First-principles data

two-layer CrO₂F₂ slab by r²SCAN+rVV10 (remark: this method failed a lab check: normal stiffness) => normal stiffness 53.9 GPa/nm